Computed values

RPBE//rev-vdW-DF2 predicts that *CH3CH(CH3)CH2CH(CH3)CH3 → *CH3CH(CH3)CH2C(CH3)CH3 + *H over Ru(10-11) (remark: the reactant is unbound in this method, so this means little) has an energy barrier for the surface reaction from the adsorbed initial state of 1.07 eV.
optB88-vdW//rev-vdW-DF2 predicts that the reaction Ir(CH3CH(CH2)CH3)F5* → Ir(CH3C(CH2)CH3)F5* + H* on Al/Ir-terminated IrAl(110) (remark: the same calculation in rev-vdW-DF2 missed its lab check; a bond is so stretched that an adsorbate may be little more than its pieces) has an energy barrier for the surface reaction from the adsorbed initial state of 0.76 eV.
r2SCAN+rVV10//rev-vdW-DF2 gives the reaction C6H6* → CHCHCHCHCHCH* on Cu(111) (remark: the same calculation in rev-vdW-DF2 missed its lab check) an energy barrier for the surface reaction from the adsorbed initial state of 1.85 eV and an apparent activation barrier, referenced to the gas-phase reactant of 1.04 eV.
r2SCAN+rVV10//rev-vdW-DF2 gives the surface reaction Mo(cyclo[CCHCHCHCH])_ads → Mo_ads + cyclo[CCHCHCHCH]_ads on Mo(110) (remark: the same calculation in rev-vdW-DF2 missed its lab check; the saddle has no imaginary mode on a rigid slab) an energy barrier for the surface reaction from the adsorbed initial state of 0.12 eV.
optB88-vdW//rev-vdW-DF2 gives *NiI2 → *NiI + *I over Ni(111) (remark: the same calculation in rev-vdW-DF2 missed its lab check; the saddle has no imaginary mode on a rigid slab) an energy barrier for the surface reaction from the adsorbed initial state of 0.33 eV.
optB88-vdW//rev-vdW-DF2 gives the reaction Cu(dmap)2* → Cu(CH3N(CH3)CH2CH(CH2)O)(dmap)* + H* on Al-terminated θ-CuAl2(001) precovered with 1.1 dmap per nm² (1.83 nm² cell, dmap: 1-dimethylamino-2-propoxide) (remark: the same calculation in rev-vdW-DF2 missed its lab check on clean surfaces' barriers; the surface itself rearranges) an energy barrier for the surface reaction from the adsorbed initial state of 1.80 eV and an apparent activation barrier, referenced to the gas-phase reactant of -2.87 eV.
RPBE//rev-vdW-DF2 predicts that Mo(HN(CH3)2)(NH2)* → Mo(NH2)* + HN(CH3)2* on the Mo/N-terminated β-Mo2N(001) surface has an energy barrier for the surface reaction from the adsorbed initial state of 1.01 eV.
r2SCAN+rVV10//rev-vdW-DF2 gives the decomposition of adsorbed Ta(NH2)Br2 to adsorbed Ta(NH2)Br and adsorbed Br on the nitrogen-terminated (10-11) face of ε-TaN (remark: the same calculation in rev-vdW-DF2 missed its lab check) an energy barrier for the surface reaction from the adsorbed initial state of 0.04 eV.
r2SCAN+rVV10//rev-vdW-DF2 gives the reaction Mo(PF3)5* → Mo(PF3)4* + PF3* on Si-terminated hexagonal MoSi2(10-11) (remark: the same calculation in rev-vdW-DF2 missed its lab check) an energy barrier for the surface reaction from the adsorbed initial state of 0.84 eV.
rev-vdW-DF2 predicts that the reaction Ti(NH3)CpCl3* → TiCpCl3* + NH3* on N/Ti-terminated TiN(100) (remark: this method missed its lab check) has an energy barrier for the surface reaction from the adsorbed initial state of 0.28 eV.
RPBE//rev-vdW-DF2 gives Cl loss from SiCl2* to give SiCl* and Cl* on Si-terminated C49-TiSi2(021) (a axis shortest, b axis longest) an energy barrier for the surface reaction from the adsorbed initial state of 0.66 eV and an apparent activation barrier, referenced to the gas-phase reactant of -0.82 eV.
optB88-vdW//rev-vdW-DF2 gives Rh(acac)3* → Rh(acac)2* + acac* on Rh(211) (acac: acetylacetonate) (remark: the same calculation in rev-vdW-DF2 missed its lab check; DFT didn't follow the whole path) an energy barrier for the surface reaction from the adsorbed initial state of 1.08 eV and an apparent activation barrier, referenced to the gas-phase reactant of -1.90 eV.
r2SCAN+rVV10//rev-vdW-DF2 gives the decomposition of adsorbed Al(iPr-amd)(CH3) to adsorbed Al(CH3) and adsorbed N,N'-diisopropylacetamidinate on the NiAl(110) surface terminated by both aluminum and nickel (iPr-amd: N,N'-diisopropylacetamidinate) (remark: the same calculation in rev-vdW-DF2 missed its lab check; DFT didn't follow the whole path) an energy barrier for the surface reaction from the adsorbed initial state of 0.86 eV.
optB88-vdW//rev-vdW-DF2 gives Br atom transfer from adsorbed SiBr2I to the Si-terminated NbSi2(10-12) surface, leaving SiBrI* (remark: the same calculation in rev-vdW-DF2 missed its lab check) an energy barrier for the surface reaction from the adsorbed initial state of 0.29 eV.
r2SCAN+rVV10//rev-vdW-DF2 predicts that the reaction ScCp2Cl* → ScCpCl* + (Cp)* on Al/Sc-terminated Al3Sc(111) (remark: the same calculation in rev-vdW-DF2 missed its lab check; DFT didn't follow the whole path) has an energy barrier for the surface reaction from the adsorbed initial state of 0.26 eV and an apparent activation barrier, referenced to the gas-phase reactant of -1.15 eV.
optB88-vdW//rev-vdW-DF2 predicts that the surface dissociation step CH3CCHCCH* + * → CH2CCHCCH* + H* on Co/Si-terminated CoSi(100) (remark: the same calculation in rev-vdW-DF2 missed its lab check) has an energy barrier for the surface reaction from the adsorbed initial state of 0.93 eV.